Computed values

With HSE06 + SOC, we obtain for p-type transport in Ag2SnTeSe2 (Cmc2_1) a Seebeck coefficient (1e+18 cm⁻³ doping, 300 K) of 444 μV K⁻¹, a Seebeck coefficient (1e+19 cm⁻³ doping, 300 K) of 259 μV K⁻¹, a Seebeck coefficient (1e+20 cm⁻³ doping, 300 K) of 117 μV K⁻¹ and a Seebeck coefficient (1e+21 cm⁻³ doping, 300 K) of 41 μV K⁻¹.
With r2SCAN, we obtain for Nb2CTeS (P3m1) a ħω_ph at 50% of cumulative ρ(77 K) of 17 meV.
Calculations on p-type transport in Cu2MoSe4 (copper molybdenum selenide) (I-42m) with HSE06 + SOC yield a maximum PF/τ at 300 K of 10 ×10¹⁰ W/(m K² s), a maximum PF/τ at 600 K of 31 ×10¹⁰ W/(m K² s) and a maximum PF/τ at 900 K of 51 ×10¹⁰ W/(m K² s).
Calculations on YBiO3 (yttrium bismuth oxide) (R3c) (temperature: 300 K) with r2SCAN yield a wavenumber below which modes carry 50% of the heat in a polycrystal with 100 nm grains of 49 cm-1 and a wavenumber below which modes carry 90% of the heat in a polycrystal with 100 nm grains of 187 cm-1.